Computed values

## Mg3Pd2Ga3 (#63)
DFT (r2SCAN) results
ε_2^inter(0.5 eV): 107
ε_2^inter(0.75 eV): 63
ε_2^inter(1 eV): 42
ε_2^inter(1.25 eV): 31
ε_2^inter(1.5 eV): 21
ε_2^inter(2 eV): 12

## Sr3Zn3Ga2 (#63)
DFT (r2SCAN) results
real part ε_1 of the complex permittivity for 633 nm light: -3.6
imaginary part of the dielectric function at 633 nm: 19

## Ca4NiPt (C2/c)
DFT (r2SCAN) results
nearest-neighbour Ca–Ni distance: 2.84 angstrom
nearest-neighbour Ca–Pt distance: 2.90 angstrom

## InTa2Te4 (#44)
r2SCAN+rVV10 results
average QTAIM atomic volume of In: 30.6 Å³
average QTAIM atomic volume of Ta: 16.4 Å³
average QTAIM atomic volume of Te: 34.6 Å³

## LaGaO3 (Imma)
DFT (r2SCAN) results
m_e* along a: 0.41 m_0
m_e*[010]: 0.44 m_0
c-axis electron effective mass: 0.52 m_0

## YScSeS (#160)
DFT (r2SCAN) results
ρ × λ (worst axis): 149 ×10⁻¹⁶ Ω m²

## C22H42 (P-1)
r2SCAN+rVV10 results
modulus of rigidity (G): 6.3 GPa
elastic modulus: 15.9 GPa
Poisson ratio: 0.26
ρ: 1.07 g/cm^3
inverse volume compressibility: 10.2 GPa
universal anisotropy index (5G_V/G_R + K_V/K_R − 6): 1.4

## ordered SnAs0.2P0.8 (#71)
DFT (r2SCAN) results
bulk elastic modulus: 80 GPa